monoclinic HfO₂, silicon–silicon defect pair (Si_{Hf}–Si_{Hf}), charge -1, spin 1/2, about C1 symmetry, nucleus: O with 3 Hf at 2.11 to 2.21 Å, 2.59 Å from the atom with the most spin
functional: r2SCAN on HSE06 geometries
remark: this charge is never the stable one
eQV_zz/h at the ¹⁷O nucleus: 0.87 MHz
net spin within the atom's Voronoi cell: 0.058 electrons

monoclinic ZrO₂, titanium–silicon defect pair (Ti_{Zr}–Si_{Zr}), charge -1, spin 1/2, about C1 symmetry, nucleus: Si with 4 O at 1.64 to 1.71 Å and 1 Ti at 2.84 Å, part of the defect, 2.84 Å from the atom with the most spin
functional: r2SCAN on HSE06 geometries
remark: the isotropic part lacks core polarization
isotropic part of the ²⁹Si hyperfine tensor: -7.42 MHz
axial spin-dipolar term b of the ²⁹Si A-tensor (A∥ = a_iso + 2b): -0.58 MHz

Nb on W's site beside P on S's site in free-standing monolayer 2H-WS₂
functional: DFT-HSE06
remark: a lower bound, as the guest's own compounds aren't counted; not checked against measurements
formation energy when neutral (W-rich, with Nb from bcc Nb and P from black P): 0.26 eV
formation energy when neutral (S-rich, with Nb from bcc Nb and P from black P): -1.11 eV

amorphous InGaZnO_x (In/Ga/Zn molar ratio 1/3/6), O atom (bonded to 1 In, 1 Ga and 2 Zn; 2.80 Å from the defect) at interstitial H (charge +1; as a hydroxyl; nearest metals Ga at 2.4 Å, Ga at 2.5 Å, Zn at 2.6 Å, Zn at 2.7 Å and Ga at 2.9 Å)
functional: LAK on r2SCAN geometries
remark: such values missed their lab check; a learned potential made the glass
¹⁷O QCC (C_Q): -2.07 MHz